Calculated properties

compound & symmetry & case & functional & remark & result \\
\hline
Sr2SSe & R-3m, rhombohedral & - & DFT (r2SCAN) & - & VRH shear modulus G 32.37 GPa; VRH-averaged elastic modulus E 79.41 GPa; C11 89.08 GPa; C12 24.55 GPa; C13 31.60 GPa \\
Ti2Ru3Al & P4/mmm & - & hybrid DFT (HSE06) & - & calculated bandgap 0.00 eV \\
In4AlAs2Sb3 & Cm, monoclinic & - & MACE-MPA-0+D3(BJ) (machine-learned potential) & - & mean atomic volume 30.8 Å³/atom \\
PtCu3 & Pm-3m, cubic & at 3 GPa & DFT (LDA) & doubtful & average Fermi velocity 5.692 10⁵ m/s \\
Bi2GeO5 & Cmc21, orthorhombic & - & optB88-vdW & doubtful: it includes the strain energy of another functional's geometry & ΔE_f -1.61 eV/atom \\
HgGaSbTe & R3m, rhombohedral & - & DFT (r2SCAN) & - & ΔE_f -0.21 eV/atom \\
NbP2 & C2/m & +3.6% uniaxial strain along [010] & PET-OMat-S (machine-learned potential) & - & lowest zone-center optical phonon frequency (negative if imaginary) 144.4 1/cm \\
BaCa3Al8 & P3m1 & - & DFT-PBEsol & - & resistivity ρ at 300 K 30.0 μΩ cm \\
WNbMoAl & P4mm & - & DFT (r2SCAN) & - & ρ_0 × λ (∥ c) 12.01 10⁻¹⁶ Ω m² \\
Sr2Sn4Te5S & C2/m, monoclinic & - & SOGGA & doubtful & polarization-averaged long-wavelength refractive index 4.837 \\
MnFe2Pt & R-3m, rhombohedral & - & DFT (r2SCAN) & not the ground state & N(E) within ~0.2 eV of E_F 0.658 states/eV per atom; average Fermi velocity 4.024 10⁵ m/s; spin polarization P close to the Fermi level -49.44 %; maximum atom-resolved spin moment 3.563 Bohr magnetons \\
HfRu2B2 & I4/mmm & at 4 GPa & DFT-PBEsol & - & calculated bandgap 0.00 eV \\
MoW2N6 & C222, orthorhombic & - & DFT (r2SCAN) & doubtful & ε(0) 28.4 \\
CsKPdCl4 & Pmmm, orthorhombic & - & hybrid DFT (HSE06) & - & mean atomic volume 34.5 Å³/atom \\
MnPtNi4 & Cmmm, orthorhombic & +1.5% uniaxial strain along [100], other dimensions held & DFT-PBEsol & without LO-TO splitting & highest Γ-point phonon frequency 262 1/cm \\
LaMoN3 & Pmc21 & -1.6% uniaxial strain along [010] & DFT-PBEsol & - & lowest zone-center optical phonon frequency (negative if imaginary) -183.5 1/cm \\
TiIrZnAl & F-43m, cubic & - & PET-OMat-S (machine-learned potential) & - & VRH shear modulus G 47.65 GPa; VRH-averaged elastic modulus E 130.5 GPa; C11 183.3 GPa; C12 157.5 GPa; C44 105.0 GPa; ν_VRH 0.369 \\
MgLaNO & P4/mmm, tetragonal & - & vdW-DF3-opt1 & - & mean atomic volume 15.2 Å³/atom \\
HfTi2AlB & P4/mmm & on the lattice of HfTi2InB & DFT (LDA) & - & N(E) within ~0.2 eV of E_F 0.630 states/eV per atom \\
CuCd2GaTe4 & I-4, tetragonal & - & PET-MAD-S 1.6 (machine-learned potential) & - & VRH shear modulus G 17.78 GPa; VRH-averaged elastic modulus E 47.06 GPa; C11 59.57 GPa; C12 37.64 GPa; C13 37.25 GPa; C33 56.99 GPa \\
InGa2Al3P6 & P-4m2, tetragonal & at 1.5 GPa & DFT (r2SCAN) & - & mean atomic volume 20.8 Å³/atom \\
ScWN3 & R3c & - & DFT-PBEsol & - & mean atomic volume 11.3 Å³/atom \\
Ti6Ni4InGa & I4/mmm, tetragonal & - & PET-OMat-S (machine-learned potential) & - & ΔE_f -0.33 eV/atom \\
PoTe3Se8 & C2, monoclinic & - & PET-MAD-S 1.6+D3(BJ) (machine-learned potential) & - & mean atomic volume 29.1 Å³/atom \\